{"formula": "Pd6AgAu", "sg": "P4/mmm", "xc": "r2SCAN", "net magnetic moment [μB/atom]": 0.12}
{"formula": "LaMgMnSi₂", "sg": "I4̄m2", "xc": "r2SCAN", "net magnetic moment [μB/atom]": 0.71}
{"formula": "Y₇Mg₂Co₂", "sg": "Imm2", "xc": "r2SCAN", "net magnetic moment [μB/atom]": 0.00}
{"formula": "K₃Sr₂WO₆", "sg": "P1̄", "xc": "r2SCAN+U", "net magnetic moment [μB/atom]": 0.08}